With harmonic transition-state theory on optB88-vdW//rev-vdW-DF2, we obtain for the reaction Ru(cymene)(chd)* → Ru(cymene)* + chd* on Ru(10-15) precovered with 11.8 H per nm² (1.69 nm² cell, chd: 1,3-cyclohexadiene, cymene: p-cymene) (remark: the same calculation in rev-vdW-DF2 missed its lab check on clean surfaces' barriers; the barrier may be far too high, as the path may not begin at the reactant's lowest pose; may be too fast, as any rise to the separated fragments isn't counted) a log10 of the reactive sticking coefficient at 300 °C, neglecting site blocking by the layer of 0.0.

Calculations on the reaction CH3CH2I* → C2H5* + I* on Ir(111) precovered with 1.9 (EtCp) per nm² (1.61 nm² cell) with harmonic transition-state theory on RPBE//rev-vdW-DF2 (remark: any barrier to entering the layer is left out; further bonds break past the saddle) yield a log10 of the reactive sticking coefficient at 300 °C, neglecting site blocking by the layer of -7.6.

With harmonic transition-state theory on rev-vdW-DF2, we obtain for N₂H₄* → 2 NH₂* on N(CH₃)₂-precovered Mo(110) (4.5 N(CH₃)₂/nm²) (slab cell with a surface area of 1.12 nm²) (remark: this method missed its lab check on clean surfaces' barriers; the barrier may be too high, as the path starts above the reactants' lowest state; the layer rearranges into a higher form than its reference, and a lower one may exist; any barrier to entering the layer is left out) a log10 of the reactive sticking coefficient at 300 °C, neglecting site blocking by the layer of -5.0.

With harmonic transition-state theory on r2SCAN+rVV10//rev-vdW-DF2, we obtain for the reaction chd* → cyclo[CH2CHCHCHCHCH]* + H* on Rh(111) precovered with 11.9 H per nm² (1.01 nm² cell, chd: 1,3-cyclohexadiene) (remark: the same calculation in rev-vdW-DF2 missed its lab check on clean surfaces' barriers; any barrier to entering the layer is left out; the slab's lower magnetic state isn't used; may be too fast, as any rise to the separated fragments isn't counted) a log10 of the reactive sticking coefficient at 300 °C, neglecting site blocking by the layer of 0.0.

Calculations on the reaction Ni(PF3)4* → Ni(PF3)3* + PF3* on Al/Ni-terminated NiAl(110) precovered with 11.0 H per nm² (1.64 nm² cell) with harmonic transition-state theory on RPBE//rev-vdW-DF2 (remark: may be too fast, as any rise to the separated fragments isn't counted) yield a log10 of the reactive sticking coefficient at 300 °C, neglecting site blocking by the layer of -17.0.

Calculations on the reaction SiH3N(CH3)2* → N(CH3)2* + SiH3* on Ru/Si-terminated CsCl-type RuSi(110) precovered with 4.1 N(CH3)2 per nm² (slab cell with a surface area of 0.97 nm²) with harmonic transition-state theory on optB88-vdW//rev-vdW-DF2 (remark: the same calculation in rev-vdW-DF2 missed its lab check on clean surfaces' barriers; the saddle has no imaginary mode on a rigid slab; the surface itself rearranges; the layer rearranges into a higher form than its reference, and a lower one may exist; may be too fast, as any rise to the separated fragments isn't counted; further bonds break past the saddle) yield a log10 of the reactive sticking coefficient at 300 °C, neglecting site blocking by the layer of -13.5.

With harmonic transition-state theory on RPBE//rev-vdW-DF2, we obtain for the reaction SiHCl3* → SiHCl2* + Cl* on Si-terminated C54-TiSi2(111) precovered with 4.4 CH3CH(CH3)O per nm² (1.36 nm² cell) (remark: the layer has a lower arrangement that the search missed; the surface itself rearranges; counts from the reactant's rearranged layer; the search may have missed a lower arrangement of the layer; the barrier may be too low, as DFT didn't follow the whole path; a lower path may have been missed) a log10 of the reactive sticking coefficient at 300 °C, neglecting site blocking by the layer of -27.4.

With harmonic transition-state theory on RPBE//rev-vdW-DF2, we obtain for the reaction SiH3CH3* → SiH2CH3* + H* on Si-terminated MnP-type RhSi(011) (axes b < a < c) precovered with 4.4 PF3 per nm² (slab cell with a surface area of 1.58 nm²) (remark: any barrier to entering the layer is left out) a log10 of the reactive sticking coefficient at 300 °C, neglecting site blocking by the layer of -12.6.

With harmonic transition-state theory on rev-vdW-DF2, we obtain for the surface reaction SiHCl₃(ads) → SiCl₃(ads) + H(ads) on Ni/Si-terminated NiSi(111) initially covered with CH₂CHCH₂ at 1.7 per nm² (slab cell with a surface area of 1.16 nm²) (remark: this method missed its lab check on clean surfaces' barriers; any barrier to entering the layer is left out; may be too fast, as any rise to the separated fragments isn't counted) a log10 of the reactive sticking coefficient at 300 °C, neglecting site blocking by the layer of -1.9.

Calculations on the reaction SiH2Cl2* → SiHCl2* + H* on Si-terminated TaSi2(10-12) precovered with 7.9 CH3O per nm² (1.53 nm² cell) with harmonic transition-state theory on r2SCAN+rVV10//rev-vdW-DF2 (remark: the same calculation in rev-vdW-DF2 missed its lab check on clean surfaces' barriers; the layer has a lower arrangement that the search missed; the surface itself rearranges; counts from the reactant's rearranged layer; the top may be too high, as its layer is in a higher form than the reactant's; the search may have missed a lower arrangement of the layer; may include a further rebuilding of the surface; the barrier may be too low, as DFT didn't follow the whole path) yield a log10 of the reactive sticking coefficient at 300 °C, neglecting site blocking by the layer of -7.4.

Calculations on the reaction Co(iPr-dad)2* → Co(iPr-dad)* + iPr-dad* on Si-terminated CoSi2(111) precovered with 6.1 H per nm² (1.49 nm² cell, iPr-dad: 1,4-diisopropyl-1,4-diazabutadiene) with harmonic transition-state theory on rev-vdW-DF2 (remark: this method missed its lab check on clean surfaces' barriers; a structure isn't fully relaxed; any barrier to entering the layer is left out; may be too fast, as any rise to the separated fragments isn't counted) yield a log10 of the reactive sticking coefficient at 300 °C, neglecting site blocking by the layer of -6.6.

With harmonic transition-state theory on r2SCAN+rVV10//rev-vdW-DF2, we obtain for the reaction HCl* → Cl* + H* on Si-terminated IrSi(011) (axes b < a < c) precovered with 8.9 Cl per nm² (1.57 nm² cell) (remark: the same calculation in rev-vdW-DF2 missed its lab check on clean surfaces' barriers; any barrier to entering the layer is left out) a log10 of the reactive sticking coefficient at 300 °C, neglecting site blocking by the layer of -1.1.

Calculations on the reaction AlCl3* → AlCl2* + Cl* on Al-terminated Al3Ti(110) precovered with 3.6 CH3CH(CH3)O per nm² (1.4 nm² cell) with harmonic transition-state theory on rev-vdW-DF2 (remark: this method missed its lab check on clean surfaces' barriers; the layer rearranges into a higher form than its reference, and a lower one may exist; no saddle was found on the path; may be too fast, as any rise to the separated fragments isn't counted) yield a log10 of the reactive sticking coefficient at 300 °C, neglecting site blocking by the layer of 0.0.

Calculations on MoF₅* → MoF₄* + F* on Cl-precovered, Si-terminated Mo₃Si(110) (7.4 Cl/nm²) (slab cell with a surface area of 1.35 nm²) with harmonic transition-state theory on r2SCAN+rVV10//rev-vdW-DF2 (remark: the same calculation in rev-vdW-DF2 missed its lab check on clean surfaces' barriers; the saddle has no imaginary mode on a rigid slab; the layer rearranges into a higher form than its reference, and a lower one may exist; any barrier to entering the layer is left out; may be too fast, as any rise to the separated fragments isn't counted) yield a log10 of the reactive sticking coefficient at 300 °C, neglecting site blocking by the layer of -0.1.

With harmonic transition-state theory on r2SCAN+rVV10//rev-vdW-DF2, we obtain for the reaction SiH3CH3* → SiH2CH3* + H* on Si-terminated NiSi2(111) precovered with 7.8 CO per nm² (1.15 nm² cell) (remark: the same calculation in rev-vdW-DF2 missed its lab check on clean surfaces' barriers; the layer has a lower arrangement that the search missed; the surface itself rearranges; the layer is metastable) a log10 of the reactive sticking coefficient at 300 °C, neglecting site blocking by the layer of -4.8.

Calculations on the surface reaction AlH(CH₃)₂(ads) → Al(CH₃)₂(ads) + H(ads) on Al/Ir-terminated IrAl(110) initially covered with PF₃ at 2.9 per nm² (slab cell with a surface area of 1.02 nm²) with harmonic transition-state theory on optB88-vdW//rev-vdW-DF2 (remark: the same calculation in rev-vdW-DF2 missed its lab check on clean surfaces' barriers; no saddle, as the path falls straight to the products) yield a log10 of the reactive sticking coefficient at 300 °C, neglecting site blocking by the layer of 0.0.